Calculations on a neutral Ir vacancy in Ir2PdZn4 (I4/mmm) (28-atom cell) with HSE06 yield a density of states within about 0.4 eV of the Fermi energy of 0.211 states/eV per atom.

Calculations on Fe substituting for Pt (4-fold site) in Sr2IrPt3Al4 (C222) (1 in 9) with PBEsol yield a density of states within about 0.4 eV of the Fermi energy of 0.489 states/eV per atom, a spin polarization around the Fermi energy of -8.10 %, a total spin magnetic moment of the cell of 0.277 μB and a highest spin moment of any atom of 0.499 μB.

Calculations on Re substituting for Ta (7-fold site) in Ta3B4 (Immm) (1 in 15) with rev-vdW-DF2 yield a density of states within about 0.4 eV of the Fermi energy of 0.301 states/eV per atom.

With r²SCAN-L, we obtain for Sc<sub>3</sub>ZrSn<sub>2</sub>N<sub>2</sub> (P3m1) a density of states within about 0.4 eV of the Fermi energy of 0.397 states/eV per atom.

Calculations on CaMg<sub>5</sub>AlIn (C2/c) with HSE06 (remark: doubtful) yield a density of states within about 0.4 eV of the Fermi energy of 0.275 states/eV per atom.

With r2SCAN, we obtain for a Ta dopant on a Zr site (Ta<sub>Zr</sub>) in Zr<sub>2</sub>Pd<sub>9</sub>Ga (P4/mmm) (1 in 4) a density of states within about 0.4 eV of the Fermi energy of 0.157 states/eV per atom.

With LDA, we obtain for Ti<sub>2</sub>AsPSe<sub>8</sub> (C2/m) a density of states within about 0.4 eV of the Fermi energy of 0.424 states/eV per atom.

With HSE06, we obtain for YCo<sub>2</sub>B<sub>2</sub>C (I4/mmm) (remark: doubtful: the average over energy may be far from the value at the Fermi level itself, and can even change the other way) a density of states within about 0.4 eV of the Fermi energy of 0.378 states/eV per atom.